Computed values

Crystal; Symmetry; Case; Theory; Remark; Result
Cu; Fm-3m; unsupported 4.05-nm-thick nanosheet with (110) faces, made, 32 atomic layers, 300 K, current along [001]; r²SCAN; not checked against measurements; "width-normalised ballistic conductance for a chemical potential shift of -0.2 eV 48.9 G₀/nm; width-normalised ballistic conductance for a chemical potential shift of -0.1 eV 49.7 G₀/nm; width-normalised ballistic conductance for a chemical potential shift of +0.1 eV 50.6 G₀/nm; width-normalised ballistic conductance for a chemical potential shift of +0.2 eV 50.4 G₀/nm"
bare NiSi(010), in the setting Pnma, whose b is the shortest axis; -; "surface Ni atom (bonded to 5 Si, and to Hf of the adsorbate; 0.2 Å below the adsorbate-free surface's top heavy atom) beside intact adsorbed HfCl4, coverage 0.89 per nm²"; r²SCAN ΔSCF on r²SCAN+rVV10 geometries; "its lab check passed, but had no case like this; the thin slab distorts; the surface is metastable, as it has a lower form"; "Ni 2p3/2 core-level shift with respect to the substrate line 0.13 eV; Ni 2p3/2 CLS in the initial-state approximation, relative to the substrate peak 0.11 eV; final-state (screening) contribution to the Ni 2p3/2 binding energy shift from the substrate line 0.02 eV"
beryllium interstitial in hydrogenated SiCN glass, 39 at.% hydrogen; -; charge 0, mean over cells' lowest sites; r²SCAN; "this method missed its lab check; the glass is a bond-switching model"; dNN of Be 1.42 angstrom
3C-SiC; F-43m; Ti at an interstitial site, charge +4, no free-carrier scattering; r²SCAN + T-matrix and Boltzmann transport; "this method missed its lab check on dopants that give free carriers; the defect's scattering is probably a little low; may not be converged in the phonon mesh"; "threshold defect concentration (10% decrease in lattice thermal conductivity κ_lat, 300 K) 3.9e+18 per cm³; threshold defect concentration (50% decrease in lattice thermal conductivity κ_lat, 300 K) 7.1e+19 per cm³"
the reaction cyclo[CH(SiH)CHCHCHCH]* → cyclo[CH(Si)CHCHCHCH]* + H* on Si-terminated hexagonal MoSi2(10-11); -; -; r²SCAN+rVV10//rev-vdW-DF2; not checked against measurements; ΔE of reaction with adsorbates at infinite separation -0.58 eV
SrPdIn4; Cmcm; r2SCAN structure, axes a < c < b; LAK; -; "product of bulk resistivity and electron mean free path for current along a, with constant mean free path 12.7 ×10⁻¹⁶ Ω m²; b-axis ρ₀λ figure of merit in the constant-mean-free-path approximation 23.5 ×10⁻¹⁶ Ω m²; ρ₀λ product along c (constant mean free path approximation) 18.2 ×10⁻¹⁶ Ω m²; ρ×λ figure of merit (constant mean free path, from the isotropic average of the conductivity tensor) 17.0 ×10⁻¹⁶ Ω m²"
(0001) surface of β-Si3N4 bearing 6.0 NH2 and 6.0 NH per square nanometer; -; "band of the scissor of NH2 bonded to two Si (one mode per cell) at the reacting site before the step N-MoCl4* + NH3 → N-MoCl3(NH2)* + HCl (earlier: MoCl5 binds at N-H and loses Cl as HCl; one surface proton had also moved), 1.5 nm² cell"; GGA-PBEsol; such values missed their lab check in r2SCAN+rVV10; wave number (harmonic) 1531 cm⁻¹
cubic BAs; F-43m; W at the B position; r²SCAN with HSE06 band edges; "a further charge may be stable; a charge may not be stable"; q_min (lowest stable charge state) -2 e